DFT results

formula & space group & case & theory & remark & computed electronic band gap [eV] & lab value \\
\hline
zirconium titanium chromium nitride (ZrTiCrN$_{3}$) & P3m1, trigonal & on the lattice of ZrTiMoN3 & PBEsol & - & 0.00 & - \\
CdGa$_{3}$O$_{12}$Sc$_{3}$Zn$_{2}$ & Cm, monoclinic & -1% uniaxial strain along [010] & PBEsol & - & 2.14 & - \\
trigonal Se & P3221 & -0.8% uniaxial strain along [11-20] & GLLB-SC & - & 0.87 & unstrained Se (P3121): band gap 1.8 eV (0 K) \\
Cs$_{2}$F$_{4}$I$_{2}$Pd & C2/m, monoclinic & - & LDA & doubtful: the cell may not be fully relaxed & 0.61 & - \\
ordered Hf$_{0.25}$Zr$_{0.75}$S$_{2}$ & Amm2, orthorhombic & - & r2SCAN & - & 1.14 & - \\
tin selenide (SnSe$_{2}$) & Pa-3, cubic & - & PBEsol & - & 0.00 & SnSe2 (P-3m1): band gap 1.02 eV \\
tantalum sulfide (Ta$_{2}$S$_{5}$) & I4/mmm, tetragonal & at 3 GPa & LDA & - & 0.00 & - \\
ordered W$_{0.5}$Mo$_{0.5}$Se$_{2}$ & - & atomically thin sheet & HSE06@PBE & - & 2.08 & - \\
CaZnAsI & R3m & - & HSE06@PBE & - & 1.83 & - \\
MgSiO3 & Pbcn & - & LDA & - & 4.83 & MgSiO3 (enstatite, Pbca): band gap 8.8 eV (300 K, normal-incidence specular reflectance) \\
ilmenite-type MnGeO3 & R-3 & at 10 GPa & LAK & - & 2.46 & - \\
scheelite SrWO4 & I41/a & at 10 GPa & rVV10 & - & 4.53 & - \\